First-principles data

With DFT-r2SCAN, we obtain for cubic perovskite LiBaF₃ a number of electrons in occupied 5p states per Ba atom of 5.9, a DOS-weighted average of E − E_VBM over occupied Ba 5p states of -8.58 eV, a number of electrons in occupied 2p states per F atom of 5.8 and a DOS-weighted average of E − E_VBM over occupied F 2p states of -1.02 eV.
Calculations on Mg₄RhAu (space group C2/m, monoclinic) with DFT-r2SCAN yield a number of electrons in occupied 4d states per Rh atom of 9.0, a centre of gravity of the occupied Rh 4d states with respect to the Fermi energy of -2.16 eV, a number of electrons in occupied 5d states per Au atom of 9.8 and a centre of gravity of the occupied Au 5d states with respect to the Fermi energy of -5.21 eV.
With r2SCAN+U, we obtain for ZnNi₂O₄ (space group P1, triclinic) a number of electrons in occupied 3d states per Zn atom of 9.9, a DOS-weighted average of E − E_VBM over occupied Zn 3d states of -5.24 eV, a number of electrons in occupied 3d states per Ni atom of 8.1, a DOS-weighted average of E − E_VBM over occupied Ni 3d states of -3.76 eV, a number of electrons in occupied 2p states per O atom of 5.1 and a DOS-weighted average of E − E_VBM over occupied O 2p states of -3.92 eV.
With r2SCAN+rVV10, we obtain for Cs₆IBr₅ (space group C2/m, monoclinic) a number of electrons in occupied 5p states per Cs atom of 6.0, a DOS-weighted average of E − E_VBM over occupied Cs 5p states of -6.54 eV, a number of electrons in occupied 5p states per I atom of 5.8, a DOS-weighted average of E − E_VBM over occupied I 5p states of -0.10 eV, a number of electrons in occupied 4p states per Br atom of 5.8 and a DOS-weighted average of E − E_VBM over occupied Br 4p states of -0.54 eV.